DFT results

MACE-MPA-0+D3(BJ) (machine-learned potential) run on ordered Sc0.75In0.25N [Pmmm, #47], neutral v_Sc center (site 2 of 2), relative to the pure elements, supercell of 32 atoms finished: defect formation energy = 7.96 eV
DFT (PBE) run on Zr6CN3 [R3], neutral N vacancy (site 2 of 3), 30-atom cell, from the pure elements finished: defect formation energy = 3.64 eV
PET-MAD-S 1.6 (machine-learned potential) run on C5 Ge1 Pb1 Si4 Sn1 [Pm, #6] finished: shear modulus (Hill average) = 94.14 GPa, Young's modulus (Hill average) = 231.9 GPa, highest zone-centre vibration of the computed cell = 819.2 cm⁻¹, energy of mixing from Sn2Si4C5Ge and Pb2Si4C5Ge in the Pm structure = -12.33 meV/atom, Poisson's ratio (Hill average) = 0.232, longitudinal speed of sound in a polycrystal = 6.906 km/s
DFT-LDA run on Ge1 S8 Sb4 Sn1 [Cm, #8] finished: volume = 22.3 Å³/atom
DFT (PBE) run on Cd1 Mg1 O6 Sn2 [R3, #146], Bi_Sn center (site 1 of 2), site fraction 1/8 finished: net spin moment of the cell = 0.926 μB, largest spin moment on one atom = 0.126 μB
r²SCAN+rVV10 run on Mo1 S2 Te2 W1 [P3m1, #156], P_S center (next to 3 W), x_P = 25% (remark: doubtful) finished: net spin moment of the cell = 0.481 μB, largest spin moment on one atom = 0.165 μB
PBEsol+D3(BJ) run on (11-20) CuPt-type In0.5Ga0.5P surface, 8.1 Å thick (remark: doubtful: it includes the strain energy of another functional's geometry) finished: surface energy = 0.95 J/m2
DFT (PBE) run on MgZnO2 [P3m1], (11-20) surface, 4.9 Å film finished: electron affinity = 3.14 eV
r2SCAN meta-GGA run on Al4 Cu1 Ru1 [R-3m, #166], neutral v_Ru center, relative to the pure elements, supercell of 24 atoms finished: defect formation energy = 1.83 eV
DFT (PBE) run on (11-20) Bi2 Sn1 Zn1 surface [R3m, #160], 7.0 Å thick finished: work function = 4.42 eV
r2SCAN meta-GGA run on (110) Al2 Ni1 Ru1 surface [P4/mmm, #123], 8.4 Å thick finished: density of states within about 0.2 eV of the Fermi level = 0.488 states/eV per atom
SCAN run on In1 O3 Sc1 [R-3, #148] finished: calculated band gap = 3.78 eV
HSE06@PBE run on (0001) Ga1 In1 O3 surface [R-3, #148], 18.8 Å thick finished: calculated band gap = 3.31 eV; vs observed: bulk Ga1 In1 O3 (β-Ga2O3 type, C2/m): band gap = 3.3 eV (approximate)
DFT (PBE) run on PtPdGe2 [Pmn21], (100) surface, 3.6 Å film finished: density of states within about 0.4 eV of the Fermi level = 0.423 states/eV per atom
r²SCAN+SOC run on B4 Co4 Sc1 Y1 [P4/mmm, #123], Hf_Y center, site fraction 1/4 (remark: doubtful: it includes the strain energy of another functional's geometry) finished: substitution energy = 0.40 eV
PW91 run on (11-20) hcp Fe surface [P63/mmc, #194], 6.1 Å thick (remark: doubtful) finished: work function = 4.50 eV; vs observed: Fe (Im-3m): work function = 4.67 eV